First-principles data

According to HSE06 hybrid DFT, Pd2GeSi (Pmc21) has a volume per atom of 15.3 Å³/atom.
At the r²SCAN+rVV10 level, CuCd2InSe4 (Cm) shows a volume per atom of 26.2 Å³/atom.
According to DFT (PBEsol), PB3O6 (C2) has a volume per atom of 10.4 Å³/atom.
At the SevenNet-l3i5 (machine-learned potential) level, CaAuAs (P63mc) shows a volume per atom of 22.9 Å³/atom.
According to r²SCAN+SOC, In3AlSe6 (R3) has a volume per atom of 24.4 Å³/atom.
At the r2SCAN meta-GGA level, Na2TaBiO6 (R3) (at 2 gigapascals) shows a volume per atom of 12.2 Å³/atom.
According to DFT-LDA, Sr2Mg2SiGe (Pmc21) has a volume per atom of 24.1 Å³/atom.
According to GFN1-xTB (tight binding), Si2GeSn (P3m1) (at 1 GPa) has a volume per atom of 24.2 Å³/atom.